Calculations on the band of the bend of OH bonded to Si (mixed with the motion of the slab's own bonds; the lower in wavenumber of 2 such; one mode per cell) at the reacting site before the step O-H* + SiCl4 → O-SiCl3* + HCl on a-SiO₂ (4.1 OH/nm²) (simulation cell of 1.5 nm²) with DFT (PBEsol) (remark: not checked against measurements; one small patch, and a learned potential made the glass; less sure, as it couples to atoms that were held; rough, from few k-points) yield an infrared intensity (per cell, summed over both in-plane directions) of 380 km/mol.